Computed values

formula & space group & functional & result \\
\hline
C40 TaGe$_{2}$ & P6$_{4}$22 & DFT (r2SCAN) & EFG V$_{zz}$ (Ta) 4.94 ×10²¹ V/m²; Ta quadrupolar asymmetry parameter η$_{Q}$ 0.56; Ta quadrupolar coupling magnitude 379 MHz; highest nuclear quadrupole resonance frequency of tantalum 78.5 MHz; EFG V$_{zz}$ (Ge) -9.30 ×10²¹ V/m²; Ge quadrupolar asymmetry parameter η$_{Q}$ 0.64 \\
Sc$_{3}$CoIr$_{2}$ & Cmmm & DFT (r2SCAN) & Sc 3d orbital occupancy per atom 1.9; Sc 3d-band center vs. E$_{F}$ (occupied states) -2.44 eV; Co 3d orbital occupancy per atom 7.9; Co 3d-band center vs. E$_{F}$ (occupied states) -1.74 eV; Ir 5d orbital occupancy per atom 8.1; Ir 5d-band center vs. E$_{F}$ (occupied states) -2.95 eV \\
CaAu$_{4}$In$_{5}$ & C2/m & DFT (r2SCAN) & mean Ca Bader volume 13.6 Å³; mean Au Bader volume 27.4 Å³; mean In Bader volume 22.1 Å³ \\
La$_{2}$CoAuC & P4/mmm & DFT (r2SCAN) & unscreened Drude plasma energy 3.19 eV; smallest eigenvalue of the unscreened plasma frequency tensor 2.95 eV; lowest plasmon energy ħω_pl 12.43 eV; localized surface plasmon resonance quality factor −ε$_{1}$/ε$_{2}$ at 633 nm 0.19; solar absorptance at zero transmittance 45 %; luminous transmittance T$_{lum}$ for a 10 nm thin film 32 % \\
CaAgBiF6 & P4_2nm, #102 & DFT (r2SCAN) & average electron effective mass 2.30 m_e \\
NbCuZn11 & C2/m & DFT (r2SCAN) & Cu quadrupolar coupling magnitude 7.45 MHz; highest nuclear quadrupole resonance frequency of copper 4.02 MHz \\
Pd$_{3}$Au$_{2}$In$_{4}$ & C2/m & DFT (r2SCAN) & average volume per atom 19 Å^3/atom \\
Mg$_{30}$NiMnO$_{32}$ & P4/mmm & r2SCAN+U & hole eff. mass (ab plane) 21 m_e; m*$_{h}$,∥c 24 m_e \\
YSc$_{3}$Ir$_{4}$ & P4/mmm & DFT (r2SCAN) & unscreened Drude plasma energy 4.88 eV; smallest eigenvalue of the unscreened plasma frequency tensor 4.12 eV; lowest plasmon energy ħω_pl 2.52 eV; extent of the optically clear region above the plasmon energy 0.00 eV; localized surface plasmon resonance quality factor −ε$_{1}$/ε$_{2}$ at 633 nm 0.84; solar absorptance at zero transmittance 37 % \\
WNi2Si3 & Pmc21 & DFT (r2SCAN) & density of states at the Fermi level with spin-orbit coupling 0.21 per eV per atom; E$_{coh}$ with spin-orbit coupling 5.48 eV/atom \\
Ta$_{2}$MoMn & Pmma & DFT (r2SCAN) & average volume per atom 15 Å^3/atom \\
RbMnCr$_{2}$O$_{8}$ & P$\bar{1}$ & r2SCAN+U & mean Rb Bader volume 26.2 Å³; mean Mn Bader volume 7.7 Å³; mean Cr Bader volume 7.3 Å³; mean O Bader volume 16.5 Å³ \\
Nd$_{2}$Ta$_{2}$O$_{7}$Cl$_{2}$ & C2/m & DFT (r2SCAN) & hole eff. mass (b direction) 1.3 m_e; hole eff. mass (16° from a) 3.5 m_e; effective hole mass along a direction tilted 16° from the normal to the a–b plane 12 m_e \\
Ba$_{5}$SiSb$_{2}$ & Pnma & r2SCAN+rVV10 & mean Ba Bader volume 32.4 Å³; mean Si Bader volume 47.9 Å³; mean Sb Bader volume 57.0 Å³ \\
Hf$_{2}$TiNi$_{2}$Pd$_{2}$As$_{4}$ & Pm & DFT (r2SCAN) & average Hf Bader charge 1.71 e; average Ti Bader charge 1.43 e; average Ni Bader charge -0.17 e; average Pd Bader charge -0.52 e; average As Bader charge -0.87 e \\
HfZrCoAs & P2$_{1}$/m & DFT (r2SCAN) & shear modulus 85.0 GPa; E 213 GPa; lateral contraction ratio ν 0.25; calculated density 9.63 g/cm³; bulk modulus 142 GPa; universal anisotropy index A^U 0.35 \\